Al2 S2 Se3 (Cm) ([010] axis strained uniaxially by +2%) was studied in optB88-vdW, where its average electron effective mass equals 0.62 mₑ.
Within GGA-PBEsol, Fe1 Ir2 Nb3 Ti6 (Cmmm) is found to have a formation energy of -0.39 eV per atom.